First-principles data

At the r2SCAN level, monoclinic Ca-Ag-Zn compound Ca2AgZn5 (space group P2_1/m) shows a DOS within ~0.4 eV of E_F of 0.444 states/eV per atom.
According to HSE06, a neutral vacancy on the sulfur sublattice (site 3 of 3) in monoclinic nickel gallium sulfide Ni2GaS3 (space group Cc) (cell size N_atoms = 36) has a DOS within ~0.4 eV of E_F of 0.470 states/eV per atom.
According to PBEsol, Al substituting for Zn in Sr5Mg4Zn (space group P4/mmm) (1 in 4) has a DOS within ~0.4 eV of E_F of 0.835 states/eV per atom.
At the PBEsol level, a tantalum atom occupying a hafnium lattice site (next to 5 Hf, 4 Rh and 4 Zr) in tetragonal Hf-Zr-Rh compound Hf3ZrRh2 (space group P4mm) (substituted fraction x = 1/12) shows a DOS within ~0.4 eV of E_F of 0.730 states/eV per atom.